Simulation summary

Fe13Si3 (space group Amm2) was studied in DFT-r2SCAN, where its modulus of rigidity (G) equals 70.3 GPa, its tensile modulus equals 186 GPa, its Poisson's ratio (μ) equals 0.32, its crystallographic density Dx equals 7.27 g/cm3, its bulk modulus B equals 175 GPa and its universal anisotropy factor AU equals 1.4.
Cr3FeAs4 (space group P2/m) was studied in DFT-r2SCAN, where its logarithmic volume derivative of the magnetic moment equals 0.74 and its bulk modulus B equals 99.6 GPa.
Within DFT-r2SCAN, Cr₃FeRh₄ (space group I4/mmm) is found to have a N(EF) of 0.94 per eV per atom.
C₄H₄Cl₆Ga₂N₂ (space group P2₁/c) was studied in r2SCAN+rVV10, where its closest C–H contact distance equals 1.08 Å, its closest C–N contact distance equals 1.34 Å, its closest Ga–N contact distance equals 2.04 Å and its closest Ga–Cl contact distance equals 2.14 Å.
ordered CsAgSe₀.₅S₀.₅ (space group P2₁/m) was studied in r2SCAN+rVV10, where its mh* along b equals 2.0 m₀, its mh* (3° from c) equals 2.3 m₀ and its hole effective mass at 3° from the normal to the bc plane equals 8.4 m₀.
Within DFT-r2SCAN, AgMgSe₄Sn₂ (space group P2/m) is found to have a bulk modulus B of 62 GPa.
KZrF₅·H₂O (space group P2₁/c) was studied in r2SCAN shifted to the HSE06 gap, where its refractive index in the long-wavelength limit equals 1.48, its electronic dielectric constant equals 2.20, its index of refraction n for 589 nm light equals 1.49, its optical birefringence (λ → ∞) equals 0.029, its birefringence value (Δn) at λ = 589 nm equals 0.030 and its reciprocal dispersive power equals 84.
VSbO2 (space group C2/m) was studied in r2SCAN+U, where its EFG Vzz (V) equals -7.06 ×10²¹ V/m², its V-site field-gradient asymmetry parameter equals 0.39, its absolute value of the nuclear quadrupole coupling constant of vanadium equals 8.88 MHz, its highest V NQR frequency equals 1.87 MHz, its EFG Vzz (Sb) equals 37.8 ×10²¹ V/m² and its Sb-site field-gradient asymmetry parameter equals 0.01.
Within DFT-r2SCAN, Y5RhSe4 (space group I4/mmm) is found to have an Y 4d PDOS per atom integrated over occupied states of 2.1, a Rh 4d PDOS per atom integrated over occupied states of 8.5, a centre of gravity of the occupied Rh 4d states with respect to the Fermi energy of -2.64 eV, a Se 4p PDOS per atom integrated over occupied states of 4.6 and a centre of gravity of the occupied Se 4p states with respect to the Fermi energy of -4.89 eV.
AgBeCl3 (space group P21/c) was studied in r2SCAN with spin–orbit coupling, where its valence-band spin splitting Δv equals 0.00 meV, its coefficient α of the SOC-induced valence-band spin splitting equals 0.00 eV Å, its spin-orbit-induced spin splitting in the conduction band equals 0.00 meV and its k-linear conduction-band spin-splitting coefficient equals 0.00 eV Å.
ordered CaHf₀.₅Ti₀.₅As₂ (space group P2/m) was studied in DFT-r2SCAN, where its interband part of Im ε(ω) at a photon energy of 3 eV equals 12 and its interband part of Im ε(ω) at a photon energy of 5 eV equals 9.3.
C₁₅H₁₉AuClN₃O (space group P1̄) was studied in r2SCAN+rVV10, where its absolute value of the nuclear quadrupole coupling constant of chlorine equals 30.2 MHz and its highest Cl NQR frequency equals 15.1 MHz.
Within DFT-r2SCAN, Au₅Ca₂InPd₂ (space group P4/mbm) is found to have a N(EF) of 0.29 per eV per atom.
PSe₃Te₃Y₈ (space group R3̄m) was studied in r2SCAN+rVV10, where its Y 4d partial density of states at the Fermi level per eV per Y atom equals 0.55, its P 3p partial density of states at the Fermi level per eV per P atom equals 0.025, its Te 5s partial density of states at the Fermi level per eV per Te atom equals 0.003, its Te 5p partial density of states at the Fermi level per eV per Te atom equals 0.063 and its Se 4p partial density of states at the Fermi level per eV per Se atom equals 0.045.
Within DFT-HSE06, NiO₄VZn (space group Imma) is found to have a calculated Eg (direct) of 2.72 eV.
Within r2SCAN+rVV10 shifted to the HSE06 gap, In₂S₂Se₂Zn (space group P1) is found to have a calculated E_onset − Eg of 0.09 eV, a direct absorption edge (α = 10 μm⁻¹) of 3.29 eV, an α_dir(589 nm) of 0.00 per μm and a limiting efficiency of a 0.5-micrometre-thick solar cell based on the direct absorption spectrum of 16.6 %.